When the neutral point defect V$_\text{Pt}$ (site 2 of 3) in Y$_{2}$RhPt$_{5}$ [Pbam, #55] (simulation box of 32 atoms) is calculated with r²SCAN, the average displacement of first-nearest-neighbor atoms away from the defect site is -0.020 Å and the largest host-atom relaxation distance is 0.153 Å.